DFT results

V$_{2}$NiPt$_{5}$ (space group Pbam); r2SCAN; ω$_{p}$: 3.45 eV; √⟨v_F²⟩: 2.66 ×10⁵ m/s; ρ·λ: 13.1 ×10⁻¹⁶ Ω m²; lowest free-carrier plasma energy: 3.25 eV; ω$_{p}$,max: 3.63 eV; resistivity × MFP along the best axis: 12.1 ×10⁻¹⁶ Ω m²
Ag6PtF12 (space group R-3); r2SCAN; elastic modulus c$_{11}$: 82.8 GPa; elastic modulus c$_{12}$: 60.7 GPa; elastic modulus c$_{13}$: 51.8 GPa; elastic modulus c$_{33}$: 77.5 GPa; elastic modulus c$_{44}$: 8.5 GPa; elastic modulus c$_{14}$: 0.6 GPa
Tl$_{2}$ThAs$_{2}$O$_{6}$ (space group C2/m); r2SCAN+rVV10; NN As–O separation: 1.77 Å; NN Th–O separation: 2.30 Å; NN Tl–O separation: 2.95 Å
SrPd2GaAl (space group P4/nmm); r2SCAN; mean Sr Bader volume: 18.3 Å³; mean Pd Bader volume: 27.0 Å³; mean Ga Bader volume: 17.7 Å³; mean Al Bader volume: 10.0 Å³
Rb$_{2}$LiGaF$_{6}$ (space group R$\bar{3}$m); HSE06; calculated minimum direct band gap: 8.89 eV; calculated band gap in the presence of spin-orbit coupling: 8.89 eV
NH4PbCl3 (space group R3); r2SCAN; energy separation ΔE to the next valence band: 1.31 eV
Pb$_{2}$MgWO$_{6}$ (space group Pnma); r2SCAN + SOC; r²SCAN bandgap including SOC: 2.69 eV
NaCd$_{2}$GaF$_{8}$ (space group Cmmm); r2SCAN; electron effective mass along the c axis: 0.49 mₑ; effective electron mass in the b direction: 0.50 mₑ; a-axis electron effective mass: 0.54 mₑ
Hf2Pt9Al (space group P4/mmm); r2SCAN; NN Pt–Al separation: 2.76 Å; distance between nearest platinum atoms: 2.76 Å; NN Hf–Pt separation: 2.80 Å
Mn$_{3}$W(PO$_{4}$)$_{6}$ (space group R3); r2SCAN+U; valence band effective density of states N$_{v}$ at room temperature: 1.8e+21 cm⁻³; energy separation to the next valence band of the same spin: 0.00 eV; energy spacing ΔE between the α- and β-spin valence-band tops: 0.02 eV
ScZr (space group C2/m); r2SCAN; scandium 3d occupation number per atom: 1.8; centroid of the occupied Sc 3d PDOS (E$_{F}$ = 0): -1.00 eV; zirconium 4d occupation number per atom: 3.2; centroid of the occupied Zr 4d PDOS (E$_{F}$ = 0): -1.13 eV
alpha-Ta$_{3}$P; r2SCAN; elastic modulus c$_{11}$: 308 GPa; elastic modulus c$_{12}$: 191 GPa; elastic modulus c$_{13}$: 177 GPa; elastic modulus c$_{33}$: 382 GPa; elastic modulus c$_{44}$: 101 GPa; elastic modulus c$_{66}$: 153 GPa
Nb11Mo (space group Cmmm); r2SCAN; formation enthalpy: 0.0 eV atom⁻¹
RaPoI (space group Immm); r2SCAN shifted to the HSE06 gap + SOC; long-wavelength index of refraction: 2.39; high-frequency dielectric constant: 5.70; 589 nm refractive index: 2.26; double refraction at long wavelengths: 0.633; Δn at 589 nm: 0.406; E$_{onset}$ (direct absorption, α = 1/μm): 1.45 eV
Fe7C3 (space group Pnma); r2SCAN; elastic modulus c$_{11}$: 364 GPa; elastic modulus c$_{12}$: 175 GPa; elastic modulus c$_{13}$: 177 GPa; elastic modulus c$_{22}$: 388 GPa; elastic modulus c$_{23}$: 184 GPa; elastic modulus c$_{33}$: 396 GPa
KCaBeF$_{5}$ (space group C2/c); r2SCAN; mean K Bader volume: 20.4 Å³; mean Ca Bader volume: 11.8 Å³; mean Be Bader volume: 1.3 Å³; mean F Bader volume: 17.3 Å³